First-principles data

## Fr3VOF5 (space group I4mm)
hybrid DFT (HSE06) results
calculated least direct gap: 4.11 eV
calculated band gap with spin-orbit coupling: 4.11 eV